Simulation summary

[CCSD(T)//PBE0-D3(BJ)] the gas-phase reaction AlCl2(acac) → AlCl(acac) + Cl, acac: acetylacetonato (remark: not checked against measurements): reaction enthalpy for bond cleavage at 298 K = 522.0 kJ mol⁻¹
[harmonic transition-state theory on r²SCAN+rVV10//rev-vdW-DF2] the reaction CH3CH2C(O)CHCHCHCH* + O* → CH3CHC(O)CHCHCHCH* + OH* on Ir(111) (remark: the same calculation in rev-vdW-DF2 missed its lab check on barriers; the barrier may be too low, as DFT didn't follow the whole path): log10 k_fwd (s⁻¹ per site, unit coverages) at 200 °C = 4.4, log10 k_fwd (s⁻¹ per site, unit coverages) at 300 °C = 5.8, log10 k_fwd (s⁻¹ per site, unit coverages) at 400 °C = 6.8, log10 of the reverse rate coefficient in s⁻¹ per surface site at 300 °C, for unit coverages of the reacting species = 4.0